## indium gallium zinc oxide InGaZnO₄ [P2/m, No. 10], Se substitutional on O, Ga and Zn ordered in rows, charge +1, spin 1/2, on the O site with 2 Ga and 2 Zn at a mean 2.03 Å, about Cs symmetry, nucleus: Ga with 3 O at 1.81 to 1.88 Å and 1 Se at 2.33 Å, 2.33 Å from the atom with the most spin, mean of 2 alike
HSE06 results
remark: this charge is never the stable one
Voronoi atomic spin population ρ: -0.004 electrons
s-projected spin magnetization within the atom's PAW sphere: -0.002 electrons
Np↑ − Np↓ in the atom's PAW sphere: -0.005 electrons

## the gas-phase dissociation MoSCl4⁺ (rearranged) → MoSCl3 + Cl⁺
ωB97M-V//ωB97X-D3(BJ) results
remark: not checked against measurements; unsure, as CCSD(T) disagrees
fragmentation energy at 0 K: 6.06 eV

## isolated Be⁰–V⁰ atom pair, lowest electronic state found, head-on collision, vs. center-of-mass energy
scalar-relativistic MP2 results
remark: not checked against measurements
minimum internuclear distance at a collision energy of 1 eV: 1.721 angstrom
minimum internuclear distance at a collision energy of 3 eV: 1.477 angstrom
minimum internuclear distance at a collision energy of 30 eV: 0.901 angstrom
minimum internuclear distance at a collision energy of 100 eV: 0.672 angstrom
minimum internuclear distance at a collision energy of 300 eV: 0.4604 angstrom
minimum internuclear distance at a collision energy of 1000 eV: 0.285 angstrom

## electron-impact ion-pair formation from gas-phase COF₂ giving CF₂⁺ and O⁻
r2SCAN-D4//ωB97X-D3(BJ) results
remark: not checked against measurements
reaction threshold energy from thermochemistry at 0 K: 16.51 eV

## CH₃CH(CH₃)NCHCHNC(CH₂)CH₃ on Ni-terminated delta-Ni₂Si(100) (axes b < a < c)
rev-vdW-DF2 results
shortest C-Ni distance (adsorbate C, surface Ni): 2.04 angstrom
shortest N-Ni distance (adsorbate N, surface Ni): 2.04 angstrom
shortest N-Si distance (adsorbate N, surface Si): 1.84 angstrom
shortest H-Ni distance (adsorbate H, surface Ni): 1.78 angstrom
max. C-C bond length (adsorbate): 1.53 angstrom
longest C–N bond in the adsorbed species: 1.50 angstrom

## germanium atom replacing selenium in a free-standing 1T-PtSe₂ monolayer
HSE06 results
remark: a charge is only barely stable
stable charge state at midgap Fermi level: 0.00 e
most positive thermodynamically stable charge: 1 e
minimum stable charge state: -1 e

## a-C:H (36 at.% H, C₉₆H₅₄), reaction C=C + HF → C(F)-CH of one molecule with one C=C bond, at one 1.35 Å bond picked for a low transition state, with the attacked C bonded to 3 C, and the double bond's other C to 3 C at angles of 109° and 115° to the bond
PBE0-D3(BJ) on r2SCAN+rVV10 geometries results
remark: not checked against measurements; the glass is a bond-switching model
energy of the unreacted molecule adjacent to the bond vs. the isolated molecule and guest-free glass: -0.34 eV

## Si on Ta's site in amorphous Ta50Si20N30, mean over sites
RPBE on r2SCAN geometries results
remark: not checked against measurements; a learned potential made the glass; some hops differ from the host atom's; some hops end in hardly any well; only 2 sites gave a value; sites were chosen for an easy hop of the host's atom
activation energy offset from tantalum self-diffusion by vacancy hopping (migration energy difference minus vacancy binding energy): -1.27 eV